1. SrCaBi4O8 [Cm]: DFT-LDA (remark: doubtful: it includes the strain energy of another functional's geometry) formation energy per atom -1.98 eV/atom
2. Ba2UCu2S5 [C2/m, #12]: optB88-vdW+U+SOC highest spin moment of any atom 1.709 μB, maximum on-site orbital magnetic moment (absolute value) 1.888 μB
3. R-Nb2O5, (010) biaxial strain, ε_∥ = +2%, ε_⊥ = 0: HSE mean nearest-neighbour distance 1.845 Å, shortest O–neighbor distance in the first coordination shell 1.753 Å, longest O–X distance (X = first-shell neighbor) 2.234 Å
4. Ti3Co3RuAl [C222_1, #20]: r²SCAN formation energy per atom -0.59 eV/atom
5. Li2WS4 [I-42m, #121]: DD-RSH-CAM calculated bandgap energy 3.36 eV
6. Cr4Al11 [P-1, #2], uniaxial [100] strain of +3.6%, laterally clamped: GGA-PBEsol magnetic moment 0.30 μB/atom
7. Mn3Ir4Ga [Pmmm, #47], (001) in-plane biaxial strain of -2.4%: PBEsol+DMFT largest lasting magnetic moment of any d shell in the paramagnetic regime 2.709 μB, largest instantaneous d-shell magnetic moment 3.102 μB
8. Cr2BiTe6 [P-31m, #162]: GGA-PBEsol cell volume per atom 27.4 Å3/atom